bare (001) surface of the monoclinic polymorph of HfO2, ordered monolayer of the carboxylic acid C13H10O2 (R-COOH → RCOO* + H*, R = biphenyl-4-yl, H* on a surface anion), 2.53 molecules/nm², 2 per cell by rev-vdW-DF2 (remark: not checked against measurements; the surface may rebuild to a lower form; includes a rearrangement of the surface) -> SAM formation energy per molecule vs the unfunctionalized surface and gas-phase precursor (negative if exothermic) -3.13 eV, reaction energy per unit area relative to the uncoated surface and gas-phase molecules (negative = favorable) -7.9 eV/nm²
AlSb (space group F-43m), recoiling Al atom, bonded to 4 Sb, 144-atom cell at 0 K, kicked along [-1 -0.72 0.65], 11° from pointing at a bonded neighbour, on a line that passes 0.5 Å from the Sb atom 2.6 Å ahead by r2SCAN molecular dynamics -> max. PKA displacement (E_PKA = 18.8 eV) 5.82 Å, max. PKA displacement (E_PKA = 20.6 eV) 5.78 Å
amorphous In-Ga-Zn-O (In:Ga:Zn = 1:3:2), Ga atom (bonded to 4 O; 2.67 Å from the defect) at interstitial H (charge -1; as a hydroxyl; nearest metals Ga at 2.4 Å, Ga at 2.7 Å, Ga at 2.7 Å, Zn at 2.7 Å and Zn at 2.7 Å) by HSE06 on r2SCAN geometries (remark: such values missed their lab check; a learned potential made the glass; metals trap two of the electrons, and in HSE06 such forms are almost never as stable as charge +1; includes a lasting rearrangement of the glass; the sign means little, as η is near 1) -> ⁷¹Ga quadrupole coupling constant (C_Q) 26.2 MHz
a Ge dangling bond (backed by two Ge and one O) near the interface of HfO2 on Ge(001), 0.4 Å into the Ge from interface 2, the lower (001) face of Ge against HfO2, total charge 0, reaction: Ge• + H2O → Ge-OH + H by HISS (remark: one path at one site in one model; the released atom ends up bonded, not free; may include a change elsewhere in the stack; more than one step, with one saddle converged; not checked against measurements) -> apparent activation energy relative to the separated neutral dangling bond and gas-phase H2O 0.90 eV
a shorted capacitor of polar (Pca21) Hf0.5Zr0.5O2 (001) on Ti-ended TiN(111) and under Ir(111), 8 cation planes thick, ordered alloy, rock-salt TiN and fcc Ir strained to fit the film, abrupt single-domain model, polarization counted from cubic fluorite, polarized toward the top interface by r2SCAN+rVV10 (remark: not checked against measurements; the top electrode is strained by up to 6.9%) -> zero-field out-of-plane polarisation of the structure at the film centre, referenced to the cubic fluorite phase 69.8 μC/cm2, displacement field D in the middle of the film 74.5 μC/cm2, out-of-plane strain ε_33 at the film's midplane (reference: bulk at the same in-plane lattice) -0.7 %
excess Rh atom in non-crystalline Zr2Al2O7, net charge 0, mean of per-cell minimum-energy sites by HSE06 on r2SCAN geometries (remark: not checked against measurements; a learned potential made the glass) -> insertion energy relative to an isolated Rh atom -1.67 eV
IrO2 (space group P4_2/mnm, tetragonal), In in solid solution, rich limits from the elemental reference phases or the onset of spontaneous vacancy formation, neglecting secondary compound phases by PBEsol on r2SCAN geometries (remark: not checked against measurements; this route is in doubt) -> Ir-rich equilibrium activation enthalpy of interstitial diffusion, with its most stable site as the zero of energy 6.01 eV, O-rich equilibrium activation enthalpy of interstitial diffusion, with its most stable site as the zero of energy 8.67 eV
amorphous In-Ga-Zn-O (In:Ga:Zn = 3:1:2), O atom (bonded to 1 In and 2 Ga; 3.64 Å from the defect) at interstitial H (charge -1; as H on metal; nearest metals Zn at 1.6 Å, Zn at 1.8 Å, Zn at 3.0 Å, Zn at 3.6 Å and Ga at 3.7 Å) by DFT (r2SCAN) (remark: such values missed their lab check; a learned potential made the glass; usually not the lowest form at this charge; includes a lasting rearrangement of the glass) -> ¹⁷O quadrupole coupling constant (C_Q) 5.61 MHz, EFG asymmetry parameter η 0.32
Al2O3 film on the Al0.25Ga0.75N(0001) substrate, O atom (bonded to 3 Al at 1.74 to 1.84 Å; 3.3 Å from the defect's centre; 1.4 Å into the amorphous Al2O3 from the interface at the N face (000-1) of Al0.25Ga0.75N) at an N dangling bond (backed by two Ga and one Al) with O in place of the N (charge 0; 1.2 Å into the Al0.25Ga0.75N from the interface at the N face (000-1) of Al0.25Ga0.75N) in a stack by PBEsol ΔSCF on HSE06 geometries (remark: atoms' shifts narrowly missed their lab check; one small model of the interface; the glass has partly ordered) -> O 1s core-level shift relative to the same atom in the defect-free structure -0.07 eV, O 1s core-level shift in the initial-state approximation, with respect to the same atom in the absence of the defect -0.12 eV, core-hole screening contribution to the O 1s shift with respect to the same atom in the absence of the defect 0.05 eV
substitutional Pd at a site 2.4 Å below the Al(111) surface by rev-vdW-DF2 -> Δz of Pd from the topmost clean-surface atoms (positive outward) -2.40 Å, displacement Δr of Pd from its nominal lattice site 0.01 Å, Pd–Al NN distance 2.80 Å, Bader net atomic charge Q(Pd) -1.57 e, largest host-lattice atomic displacement u_max 0.07 Å
F-decorated O vacancy near the interface of amorphous HfO2 on amorphous InGa3Zn2O8, 0.7 Å from interface 2 on the amorphous InGa3Zn2O8 side by DFT (r2SCAN) (remark: one site in one model; a lower structure may be missing; not checked against measurements) -> fluorine binding energy with respect to interstitial F 5.4 Å into amorphous InGa3Zn2O8 (positive = bound), Fermi level at the valence-band maximum of amorphous InGa3Zn2O8 1.78 eV
lone Ag atom adsorbed on Ir(111) with both in-plane lattice constants expanded by 1.5% by DFT-PBEsol (remark: not checked against measurements) -> E_d (hopping, easiest direction) 0.125 eV
Si2N2O (space group Cmc2_1, orthorhombic), Co_Si, charge -2, spin 3/2, about C1 symmetry, nucleus: Si with 1 O at 1.64 Å and 3 N at 1.65 to 1.75 Å, 3.16 Å from the atom with the most spin by DD-PBE0 on HSE06 geometries (remark: the isotropic part lacks core polarization) -> isotropic hyperfine constant a(²⁹Si) -0.75 MHz, A_dip(²⁹Si) (A∥ = A_iso + 2A_dip) -0.38 MHz
α-Al2O3(0001) (hydroxylated, bridging OH: 15.3 nm⁻²), band of the O-H stretch of weakly hydrogen-bonded OH bonded to two Al (the lower in wavenumber of 2 such; 2 modes per cell) at the reacting site after the step Ru(chd)(CO)3 → Ru(chd)(CO)2* + CO (chd = 1,3-cyclohexadiene), slab model with a cell area of 1.4 nm² by rev-vdW-DF2 (remark: such values missed their lab check in r2SCAN+rVV10; the product may have lower forms) -> harmonic band position averaged over modes with intensities as weights 3613 cm-1
an extra Rh atom in densified amorphous SiO2, charge 0, mean over cells' lowest sites by DD-PBE0 on r2SCAN geometries (remark: not checked against measurements; the glass is a bond-switching model) -> insertion energy relative to an isolated Rh atom -0.65 eV
2H-WSe2 (space group P6_3/mmc, hexagonal), P_Se–v_Se center, 2H, measured lattice constants, charge state -1, point group C1 by DFT-PBEsol -> mean separation of the defect's phosphorus atom from 3 neighbouring tungsten atoms 2.436 Å